First-principles data

Formula  Space group  System  Functional  Formation enthalpy [eV]
trigonal C3Ta2V  P-3m1, #164  neutral v_Ta, 24-atom simulation cell, with respect to the elemental phases  GGA-PBEsol  4.6